- Hf3GeO8 (I-42m, No. 121), vacancy on the Hf sublattice (VHf), 2a site at x = 0, y = 0, z = 0, growth conditions giving the lowest defect formation energy: r2SCAN with HSE06 band edges (remark: further charges may be stable) formation energy (E_F = E_g/2) 1.24 eV
- ZnTe (F-43m), N on Te's site, in the growth that favours it most: r2SCAN+rVV10 with HSE06 band edges formation energy (E_F = E_g/2) 1.74 eV